First-principles data

4H-SiC(0001), with one H on each top Si atom, Cl atom (in Cl3Hf; bonded to Hf; Cl-Hf 2.29 Å; one of 2 alike) of the adsorbed product of the step Si-H* + HfCl4 → Si-HfCl3* + HCl, coverage 1.02 per nm² by r2SCAN on r2SCAN+rVV10 geometries (remark: the product may have lower forms) => atoms-in-molecules (AIM) charge on Cl in the ground state -0.56 e, atoms-in-molecules (AIM) charge on Cl with the core vacancy present and its charge counted 0.11 e, core-hole-induced increase in the adsorbate's Bader electron count (overestimates CT) 0.25
bare MgO(100), Cl atom (bonded to B, and to Mg of the surface; one of 3 alike) of intact adsorbed BCl3, coverage 0.71 per nm² by r2SCAN on r2SCAN+rVV10 geometries (remark: a bond of the surface opens) => atoms-in-molecules (AIM) charge on Cl in the ground state -0.75 e, atoms-in-molecules (AIM) charge on Cl with the core vacancy present and its charge counted 0.00 e, core-hole-induced increase in the adsorbate's Bader electron count (overestimates CT) 0.14, initial-state Cl 2p3/2 CLS range over like atoms (max − min) 0.11 eV
bare Cu(111) surface, Cl atom (bonded to 3 Cu of the surface; one of 2 alike) of the adsorbed product of the step MoO2Cl* → MoO2* + Cl* (earlier: MoO2Cl2 dissociates at its bond to Cl), coverage 1.14 per nm² by r2SCAN on r2SCAN+rVV10 geometries (remark: the product may have lower forms) => atoms-in-molecules (AIM) charge on Cl in the ground state -0.50 e, atoms-in-molecules (AIM) charge on Cl with the core vacancy present and its charge counted -0.01 e, core-hole-induced increase in the adsorbate's Bader electron count (overestimates CT) 0.59, initial-state Cl 2p3/2 CLS range over like atoms (max − min) 0.07 eV
NH2/NH-terminated a-Si3N4 (4.3 NH2 nm⁻², 4.3 NH nm⁻²), Cl atom (bonded to Cl; accepting an H bond from N) of intact adsorbed Cl2, coverage 0.86 per nm² by r2SCAN on r2SCAN+rVV10 geometries (remark: one small patch, and a learned potential made the glass; the surface is metastable, as it has a lower form) => atoms-in-molecules (AIM) charge on Cl in the ground state -0.39 e
hydroxylated rutile SnO2(110), with 4.7 terminal OH and 4.7 bridging OH per nm², Cl atom (in ClMoO2; bonded to Mo) of the adsorbed product of the step O-H* + MoO2Cl2 → O-MoO2Cl* + HCl, coverage 0.78 per nm² by r2SCAN on r2SCAN+rVV10 geometries (remark: the product may have lower forms) => atoms-in-molecules (AIM) charge on Cl in the ground state -0.53 e, atoms-in-molecules (AIM) charge on Cl with the core vacancy present and its charge counted 0.12 e, core-hole-induced increase in the adsorbate's Bader electron count (overestimates CT) 0.22
AuAl2 (space group Fm-3m, cubic), Cl at a vacancy trap on the Au sublattice, Cl next to 8 Al by r²SCAN => Cl Bader charge -1.05 e, Bader atomic volume of chlorine 26.5 Å^3
bare W(110) surface, Cl atom (in ClMoO2; bonded to Mo) of the adsorbed product of the step MoO2Cl2 → MoO2Cl* + Cl*, coverage 0.88 per nm² by r2SCAN on r2SCAN+rVV10 geometries (remark: the product may have lower forms) => atoms-in-molecules (AIM) charge on Cl in the ground state -0.55 e, atoms-in-molecules (AIM) charge on Cl with the core vacancy present and its charge counted 0.02 e, core-hole-induced increase in the adsorbate's Bader electron count (overestimates CT) 0.78
bare Ru(0001), Cl atom (in Cl3W; bonded to W, and to Ru of the surface; one of 2 alike) of reacted WCl5 (split into Cl3W (on Ru) and 2 × Cl (on Ru)), coverage 0.99 per nm² by r2SCAN on r2SCAN+rVV10 geometries (remark: other products may be lower) => atoms-in-molecules (AIM) charge on Cl in the ground state -0.51 e, atoms-in-molecules (AIM) charge on Cl with the core vacancy present and its charge counted -0.02 e, core-hole-induced increase in the adsorbate's Bader electron count (overestimates CT) 0.73, initial-state Cl 2p3/2 CLS range over like atoms (max − min) 0.27 eV
α-Al2O3 (space group R-3c, rhombohedral), complex formed by chlorine incorporated on the oxygen sublattice and silicon incorporated on the aluminum sublattice, charge 0, atom: Cl with 3 Al at 2.12 to 2.21 Å and 5 O at 2.64 to 2.70 Å, part of the defect by r²SCAN => QTAIM atomic charge of Cl in the ground state -0.87 e
bare Mo(110) surface, Cl atom (in C10H9ClHf; bonded to Hf, and to 3 Mo of the surface) of reacted HfCp2Cl2 (split into C10H9ClHf (on Mo), H (on Mo) and Cl (on Mo)), coverage 0.89 per nm² by r2SCAN on r2SCAN+rVV10 geometries (remark: other products may be lower) => atoms-in-molecules (AIM) charge on Cl in the ground state -0.70 e, atoms-in-molecules (AIM) charge on Cl with the core vacancy present and its charge counted -0.15 e, core-hole-induced increase in the adsorbate's Bader electron count (overestimates CT) 0.61
pristine RuAl (110) facet, Cl atom (bonded to 2 Al and 2 Ru of the surface) of reacted PCl3 (split into P (on Al and Ru) and 3 × Cl (on Al and Ru)), coverage 1.00 per nm² by r2SCAN on r2SCAN+rVV10 geometries (remark: other products may be lower) => atoms-in-molecules (AIM) charge on Cl in the ground state -0.72 e, atoms-in-molecules (AIM) charge on Cl with the core vacancy present and its charge counted -0.15 e, core-hole-induced increase in the adsorbate's Bader electron count (overestimates CT) 0.48
hydroxylated monoclinic HfO2(-111), with 2.3 terminal OH and 2.3 bridging OH per nm², Cl atom (bonded to Mo, and to Hf of the surface) of intact adsorbed MoO2Cl2, coverage 0.76 per nm² by r2SCAN on r2SCAN+rVV10 geometries => atoms-in-molecules (AIM) charge on Cl in the ground state -0.63 e, atoms-in-molecules (AIM) charge on Cl with the core vacancy present and its charge counted 0.04 e, core-hole-induced increase in the adsorbate's Bader electron count (overestimates CT) 0.22
bare Rh(111), Cl atom (bonded to Si, and to Rh of the surface) of intact adsorbed SiMe3Cl, coverage 1.01 per nm² by r2SCAN on r2SCAN+rVV10 geometries (remark: at best metastable, as a reacted form is lower) => atoms-in-molecules (AIM) charge on Cl in the ground state -0.71 e, atoms-in-molecules (AIM) charge on Cl with the core vacancy present and its charge counted -0.11 e, core-hole-induced increase in the adsorbate's Bader electron count (overestimates CT) 0.37
pristine AlN (10-10) facet, Cl atom (bonded to Al of the surface) of reacted SiMe3Cl (split into C3H9Si (on Al and N) and Cl (on Al)), coverage 1.08 per nm² by r2SCAN on r2SCAN+rVV10 geometries (remark: other products may be lower) => atoms-in-molecules (AIM) charge on Cl in the ground state -0.83 e, atoms-in-molecules (AIM) charge on Cl with the core vacancy present and its charge counted -0.02 e, core-hole-induced increase in the adsorbate's Bader electron count (overestimates CT) 0.15
amorphous InGaZnO4 with 6.9 OH per nm², Cl atom (bonded to Ga of the surface) of reacted MoO2Cl2 (split into ClMoO2 (on O) and Cl (on Ga)), coverage 0.86 per nm² by r2SCAN on r2SCAN+rVV10 geometries (remark: one small patch, and a learned potential made the glass; the surface is metastable, as it has a lower form; other products may be lower) => atoms-in-molecules (AIM) charge on Cl in the ground state -0.64 e, atoms-in-molecules (AIM) charge on Cl with the core vacancy present and its charge counted 0.09 e, core-hole-induced increase in the adsorbate's Bader electron count (overestimates CT) 0.22
TiN (space group Fm-3m, cubic), Cl at a vacancy trap on the Ti sublattice, Cl next to 6 N and 4 Ti by r²SCAN => Cl Bader charge -0.53 e, Bader atomic volume of chlorine 13.8 Å^3